Computed values

At the GGA-PBE level, CaCu3Pt4O12 (space group #204) (constrained to the CaCu3Mn4O12 lattice) (remark: doubtful) shows a calculated band gap of 0.24 eV.